HSE06 run on AuCu2Zn (No. 25), Ag_Zn, substitution level 1/8 finished: substitution energy = 0.51 eV